We ran r²SCAN+rVV10 on the reaction O-H* + AlMe2(OiPr) → O-AlMe(OiPr)* + CH4 (first ligand exchange) on hydroxylated monoclinic HfO2(-111), with 2.3 terminal OH, 2.3 bridging OH and 2.3 H2O per nm² (1.31 nm² cell) (remark: other bonds change too) and found that its ΔZPE‡ (transition state minus adsorbed state) is -0.08 eV and its ΔE_ZPE of adsorption, prior to reaction is 0.05 eV.